DFT results

According to rVV10, Ge substituting for Ga (site 1 of 8) in Ga8TeSe5S2 (Pm) (1 in 32) (remark: doubtful) has a substitution energy E_sub of 1.33 eV.

At the TM level, intermetallic Mg₆IrZn (No. 139) shows a density of states within about 0.4 eV of the Fermi energy of 0.323 states/eV per atom.

At the BEEF-vdW level, Hg replacing Zn (Hg_Zn) (9-fold site) in intermetallic Y₃Zn₄Al₇ (No. 12) (1 in every 12 substituted) shows a density of states within about 0.4 eV of the Fermi energy of 0.368 states/eV per atom.

According to PET-MAD-S 1.6 (machine-learned potential), Y₂Ga₆As₃N₅ (No. 38) (remark: doubtful: the cell and its end members may not have kept one structure) has an energy of mixing ΔE_mix (reference states: YGa₃N₄ and YGa₃As₄, both in space group Pmm2) of 126.9 meV/atom.

According to DFT-PBEsol, a slab model of the (010) surface of intermetallic Ti₂Nb₂In (roughly 11 angstroms thick, using the ordered phase's crystallographic axes, outermost indium atoms replaced by gallium) has an E_vac − EF of 4.20 eV.

At the DFT-HSE06 level, Lu replacing Sr (Lu_Sr) in SrO₂ (strontium oxide) (No. 63) (1 in every 12 substituted) shows a calculated highest occupied to lowest unoccupied eigenvalue gap of 2.930 eV, a net μ_spin per cell of 1 μ_B and a highest spin magnetic moment among all atomic sites of 0.498 μ_B.

At the DFT-r2SCAN level, the (010) surface of Ti₃Pt₂PdZn₂Al (No. 38) (d_slab = 19.3 Å) shows an E_vac − EF of 4.49 eV.

At the HISS level, Ge₃Si₂C (No. 156) shows a density of states within about 0.4 eV of the Fermi energy of 0.036 states/eV per atom.